Calculations on an Al dopant on a B site neighboring a Si dopant on a B site in hexagonal BN (at the measured lattice, charge 0, spin 1/2, about C1 symmetry, nucleus: N with 3 B at 1.44 to 1.45 Å, 3.76 Å from the atom with the most spin) with r2SCAN on HSE06 geometries (remark: in a test radical the isotropic part was over 25% off the all-electron value) yield a ¹⁴N Fermi contact hyperfine constant of 3.10 MHz and a dipolar hyperfine coupling T of ¹⁴N (A∥ = A_iso + 2T) of 0.60 MHz.

Calculations on the reaction O-H* + B(OiPr)3 → O-B(OiPr)2* + iPrOH (first ligand exchange) on α-cristobalite SiO2(101) at a hydroxyl coverage of 4.9 nm⁻² (one OH per silanol Si) (1.63 nm² cell) with RPBE//r2SCAN+rVV10 (remark: not checked against measurements) yield an adsorption energy E_ads of the reactant (negative = exothermic) of 0.40 eV, a reaction energy with reactants and products at infinite separation of 0.09 eV, a reaction energy from isolated reactants to adsorbed products (before desorption) of 0.05 eV and a desorption energy of the gas-phase product of 0.04 eV.

With HISS, we obtain for an Y dopant on a Ge site in α-quartz GeO2 (No. 152) (net spin 1 μB at charge 0 and 0 μB at charge -1) (remark: the same atoms are lower as another defect; one vibration describes it poorly; such barriers missed their lab check, and real ones can be far lower) a ΔEb for electron capture, q = 0 (classical, from potential energy curves along the configuration coordinate) of 1.62 eV, a Marcus activation energy for electron capture by the defect in charge state 0 of 0.90 eV and an activation barrier for capture of a hole at charge -1, Marcus model of 0.06 eV.

With DFT (r2SCAN), we obtain for a Ga atom (bonded to 4 O; 3.60 Å from the defect) at an O vacancy (charge 0; the missing O was bonded to 1 In and 2 Ga; nearest metals Ga at 1.6 Å, In at 1.7 Å, Ga at 2.8 Å, Ga at 3.2 Å and Ga at 3.6 Å) in amorphous indium gallium zinc oxide with an atomic ratio of In:Ga:Zn = 2:3:1 (remark: such values missed their lab check; a learned potential made the glass; includes a lasting rearrangement of the glass) a C_Q (e²qQ/h) of ⁷¹Ga of -15.4 MHz and an asymmetry parameter η of the electric field gradient tensor of 0.64.

With HSE06 on r2SCAN geometries, we obtain for a Zn atom (neighbours O at 1.96, 1.98, 2.12 and 2.23 Å; H at 1.81 Å; nearest metal Zn at 2.68 Å; 1.81 Å from the defect) at an O vacancy with one H 4.2 Å away (charge -1; as H on metal; the missing O was bonded to 2 In and 2 Zn; the metals nearest to the vacant site are In at 1.6 Å, Zn at 2.0 Å, Zn at 2.5 Å, In at 3.1 Å and Zn at 3.3 Å) in amorphous In-Zn-O with In:Zn = 1:2 (remark: such values missed their lab check; a learned potential made the glass; it may ionize in a larger cell; metals trap two of the electrons, and in HSE06 such forms are almost never as stable as charge +1) a ⁶⁷Zn quadrupolar coupling constant C_Q of -18.2 MHz and an asymmetry parameter η of the electric field gradient tensor of 0.40.

With harmonic transition-state theory on rev-vdW-DF2, we obtain for the reaction HCl* + O* → OH* + Cl* on Al-terminated Ni2Al3(10-11) (remark: this method missed its lab check on barriers) a log10(kf/s⁻¹) at 200 °C, per site at unit coverages of 11.9, a log10(kf/s⁻¹) at 300 °C, per site at unit coverages of 11.8, a log10(kf/s⁻¹) at 400 °C, per site at unit coverages of 11.8 and a log10 of the backward rate constant in site⁻¹ s⁻¹ at 300 °C and unit coverages of 1.1.

Calculations on a regular Hf-O bond near the interface of amorphous-SiO2-supported orthorhombic HfO2(100) (0.6 Å into the orthorhombic HfO2 from interface 1, total charge 0, reaction: Hf-O + HF → Hf-F + H-O) with DFT (r2SCAN) (remark: one path at one site in one model; not checked against measurements) yield an EIS relative to neutral site + HF(g) of -0.51 eV, an apparent activation energy relative to the separated neutral site and gas-phase HF of -0.11 eV and an energy of the final state with respect to the neutral site plus free HF of -0.60 eV.

Calculations on the decomposition of adsorbed Mo((CH3)3CN)2Cl2 into Mo(CH3C(CH2)(CH3)N)((CH3)3CN)Cl2* plus H* on molybdenum ((110) facet) preloaded with 11.4 O per square nanometre (1.75 nm² cell) with optB88-vdW//rev-vdW-DF2 (remark: the same calculation in rev-vdW-DF2 missed its lab check on clean surfaces' barriers; the layer has a lower arrangement that the search missed; the barrier may be too high, as the path starts above the reactants' lowest state; the layer rearranges into a higher form than its reference, and a lower one may exist) yield an energy of the activated complex relative to the reactant in the gas phase of -0.45 eV and a change in apparent activation energy relative to the clean surface, both measured from the gas phase of 4.28 eV.

With ωB97M-V//ωB97X-D3(BJ), we obtain for the oxidative addition reaction Ir(acac)(CO)2 + GeH4 → IrH(GeH3)(acac)(CO)2 in the gas phase (acac: acetylacetonate) (remark: this method missed its lab check on activation energies) a ΔH‡(298 K) relative to separated reactants on the singlet surface of 64.3 kJ mol⁻¹.

Calculations on substitutional Se neighboring substitutional Zn in Si (charge +1, spin 1/2, about Cs symmetry, nucleus: Se with 3 Si at 2.44 to 2.45 Å and 1 Zn at 2.62 Å, part of the defect, 3.99 Å from the atom with the most spin) with hybrid DFT (HSE06) (remark: probably depends on the cell's size; the isotropic part lacks core polarization; in a test radical the isotropic part was over 25% off the all-electron value) yield a smallest-magnitude principal value of the ⁷⁷Se hyperfine tensor of -9.00 MHz, a selenium-77 hyperfine interaction tensor eigenvalue with the second-largest absolute value of -17.0 MHz and a principal ⁷⁷Se hyperfine coupling constant (largest in magnitude) of -18.4 MHz.

Calculations on an Au dopant on an In site in Al3InAs4 (No. 215) (an ordered alloy) with DFT (r2SCAN) yield a r_min(Au–As), charge state q = -1 of 2.54 Å, a magnitude of the Au displacement from its lattice site for defect charge -1 of 0.01 Å, a r_min(Au–As), charge state q = -2 of 2.53 Å and a magnitude of the Au displacement from its lattice site for defect charge -2 of 0.02 Å.

Calculations on H2O2(ads) on CH2CHCH2-precovered Ir(111) with a CH2CHCH2 areal density of 2.9 × 10^14 cm⁻² (1.03 nm² cell) with r2SCAN+rVV10//rev-vdW-DF2 (remark: the same calculation in rev-vdW-DF2 missed its lab check on clean surfaces) yield a chemisorption or physisorption energy (negative if bound) of -0.71 eV.

With DFT (r2SCAN), we obtain for a Ga atom (bonded to 5 O; 3.41 Å from the defect) at an O vacancy (charge 0; the missing O was bonded to 3 Ga; nearest metals Ga at 1.5 Å, Ga at 1.6 Å, Ga at 2.3 Å, Ga at 3.4 Å and Ga at 3.4 Å) in amorphous Ga-Zn-O with Ga:Zn = 5:1 (remark: not checked against measurements; a learned potential made the glass; with the core hole its sign may differ) an initial-state Ga 1s core-level binding energy shift relative to the Ga average in the defect-free film of 0.01 eV and a ΔEB(Ga 1s, initial state) with respect to the same site in the defect-free cell of -0.09 eV.

Calculations on the gas-phase oxidative addition Ir(acac)(CO)2 + PH3 → IrH(acac)(PH2)(CO)2 (acac: acetylacetonate) with ωB97M-V//ωB97X-D3(BJ) (remark: this method missed its lab check on activation energies) yield a ΔH‡(298 K) relative to separated reactants on the singlet surface of 84.3 kJ mol⁻¹.

With ωB97M-V//ωB97X-D3(BJ), we obtain for the gas-phase dissociative electron attachment e⁻ + CrCp(CO)2(NO) → Cr(CO)2(NO) + Cp⁻ (remark: not checked against measurements; the double hybrid and the other functionals disagree; spin-contaminated) a 0 K thermochemical threshold energy of 2.29 eV.

Calculations on the surface reaction HCOOH_ads → HCO_ads + OH_ads on Ru(10-15) with an O precoverage of 8.9 × 10¹⁴ atoms/cm² (1.35 nm² cell) with harmonic transition-state theory on rev-vdW-DF2 (remark: this method missed its lab check on clean surfaces' barriers; the barrier may be too high, as the path starts above the reactants' lowest state; the layer rearranges into a higher form than its reference, and a lower one may exist; the search may have missed a lower arrangement of the layer; any barrier to entering the layer is left out) yield a common logarithm of the reaction probability per surface collision from the gas phase at 300 °C, layer blocking not included of -7.0.

Calculations on the reaction Al(Cp)* → Al* + (Cp)* on Al/Cu-terminated θ-CuAl2(101) with rev-vdW-DF2 yield a dTS(Al-C), breaking bond of 2.43 Å, a magnitude of the imaginary vibrational wavenumber at the saddle point, slab kept rigid of 48 cm⁻¹, a total net Bader charge of the adsorbed species in the TS geometry of -0.16 e and a ΔZPE‡ (forward) of -0.04 eV.

With ωB97X-D3(BJ), we obtain for the pre-reactive complex for the protonolysis reaction SnCl2 + H2O2 → Sn(OOH)Cl + HCl in the gas phase (singlet) a distance between the H and Cl atoms that become bonded in the reaction of 2.23 Å and a Mayer bond order for the hydrogen–chlorine bond established in the course of the reaction of 0.10.

With optB86b-vdW on r2SCAN geometries, we obtain for vacancy-mediated migration of Rh in TaC (No. 225) (on Ta's site, paired with a vacancy of Ta, rich limits set by the pure elements or spontaneous vacancies, ignoring other compounds) (remark: the same calculation in r2SCAN missed its lab check; diffusion in real samples may be far faster) an activation energy for diffusion including vacancy formation in the tantalum-rich limit of 7.46 eV and an activation energy for diffusion including vacancy formation in the carbon-rich limit of 6.86 eV.

Calculations on As on Se's site in rhombohedral Bi2Se3 (R-3m) (on the 6c site with 3 Bi neighbours at a mean 2.85 Å) with hybrid DFT (HSE06) (remark: spin-orbit coupling matters here, and is left out; a charge may not be stable; an unsure finite-size correction; this method missed its lab check) yield a (5+/−) CTL above the VBM of 0.25 eV and a (5+/−) CTL below the CBM of 0.59 eV.

Calculations on Sc on Ga's site next to interstitial N in wurtzite GaN (P63mc) (charge +1, spin 1, about Cs symmetry, nucleus: Ga with 4 N at 1.90 to 1.93 Å, 1.93 Å from the atom with the most spin) with r2SCAN on HSE06 geometries yield a CQ(⁶⁹Ga) of 40.2 MHz and a net unpaired spin inside the atomic Voronoi polyhedron of 0.038 electrons.

Calculations on SiH3SiH2 on Co/Si-terminated CoSi(100) with preadsorbed Cp (1.9 nm⁻²) (1.56 nm² cell) with RPBE//rev-vdW-DF2 (remark: the same calculation in rev-vdW-DF2 missed its lab check on clean surfaces) yield a formation energy (reference species: SiH4(g), H2(g)) of -1.36 eV.

With HSE06 on r2SCAN+rVV10 geometries, we obtain for Ce in place of Hf at the 180° domain wall on (010) in polar orthorhombic (Pca21) Hf0.5Zr0.5O2 (with the tetragonal pattern kept and the polar layers in register, cations ordered in planes that alternate along c, charge 0, defect at (0, 0, 0) of the non-polar parent's cell, one defect per 53 Å² of wall) (remark: not checked against measurements; the wall slides freely from some places) an energy of attraction between the defect and the domain wall (negative if they repel) of 0.219 eV.

Calculations on the reaction Al(N(CH3)2)* → Al* + N(CH3)2* on Al/Rh-terminated RhAl(110) precovered with 5.9 P per nm² (1.01 nm² cell) with r2SCAN+rVV10//rev-vdW-DF2 (remark: this method puts whole depositions too far uphill; the surface itself rearranges) yield a reaction energy with each species adsorbed separately of 1.07 eV.

Calculations on hydroxylated α-Al2O3(0001), with 15.3 bridging OH per nm², after replacing 10.2 OH per nm² by Br (1.37 nm² cell) with rev-vdW-DF2//r2SCAN+rVV10 (remark: a rebuilt layer, which a real surface needn't reach) yield a change in the vacuum level from the unmodified surface, with potentials aligned deep in the slab of 2.87 eV.

With r2SCAN ΔSCF on r2SCAN+rVV10 geometries, we obtain for a surface W atom (bonded to H, 2 O and 10 W; 1.1 Å below the adsorbate-free surface's top heavy atom) beside the adsorbed product of the step NH3 → NH2* + H* (NH3 dissociates at a bond to H) on W(110)-(2×1)-O (θ = 1/2, 3-fold hollow sites) (coverage 0.88 per nm²) (remark: its lab check passed, but had no case like this; the product may have lower forms) a W 4f7/2 binding energy (referenced to the Fermi level, calibrated to one measured line) of 31.80 eV, a W 4f7/2 chemical shift referenced to the substrate's own W 4f7/2 line of 0.41 eV, a W 4f7/2 CLS in the initial-state approximation, relative to the substrate peak of 0.48 eV and a W 4f7/2 XPS shift due to final-state effects, measured from the substrate's own peak of -0.07 eV.

With PBEsol on r2SCAN geometries, we obtain for Y on Nb's site in amorphous Ni60Nb40 (mean over sites) (remark: the same calculation in r2SCAN missed its lab check; a learned potential made the glass; only 1 site gave a value; sites were chosen for an easy hop of the host's atom) a Q − Q_self for the vacancy hop, with Nb as the self-diffusing atom (barrier difference less binding) of -0.88 eV.

With DFT (r2SCAN), we obtain for a (100)-oriented HfO2 surface (No. 29) (polar orthorhombic structure, axes b < c < a, 15.7 Å slab, cut between atomic planes 0.17 Å apart, with O outermost on both sides, reconstructed in a cell of 7.13 × 7.13 Å) (remark: may depend on the slab's thickness; not fully relaxed; on a k-mesh that may miss the band edges) a computed electronic gap of the slab including its surface bands of 4.47 eV.

With HSE06 on r2SCAN geometries, we obtain for an O atom (bonded to 2 In and 1 Zn; to 3 In and 1 Zn without the defect; 2.39 Å from the defect) at an O vacancy holding one H (charge +1; as H on metal; the missing O was bonded to 3 In and 1 Zn; nearest metals In at 2.3 Å, In at 2.4 Å, In at 2.4 Å, Zn at 2.7 Å and In at 2.9 Å) in amorphous In-Zn-O with In:Zn = 2:1 (remark: such values missed their lab check; a learned potential made the glass; the structure isn't a minimum in HSE06; includes a lasting rearrangement of the glass) a ¹⁷O quadrupole coupling C_Q (eQV_zz/h) of 5.06 MHz.

Calculations on SiH3N(CH3)2* → SiH2N(CH3)2* + H* on NiSi(111) (Ni/Si-terminated) with 0.6 nm⁻² of preadsorbed 1,4-diisopropyl-1,4-diazabutadiene (1.54 nm² cell, iPr-dad: 1,4-diisopropyl-1,4-diazabutadiene) with harmonic transition-state theory on r2SCAN+rVV10//rev-vdW-DF2 (remark: the same calculation in rev-vdW-DF2 missed its lab check on clean surfaces' barriers; may be too fast, as any rise to the separated fragments isn't counted) yield a common logarithm of the reaction probability per surface collision from the gas phase at 300 °C, layer blocking not included of 0.0.

With DFT (r2SCAN), we obtain for an extra Zn atom in amorphous HfO2 (Fermi level at mid-gap) (remark: not checked against measurements; a learned potential made the glass) a ground-state charge state of 2 e.

With PBE0-D3(BJ)//ωB97X-D3(BJ), we obtain for the gas-phase reaction between WOF4 and BCl3 yielding the addition product W(BCl2O)ClF4 (remark: not checked against measurements) an enthalpy of reaction at 298 K of -55.9 kJ mol⁻¹.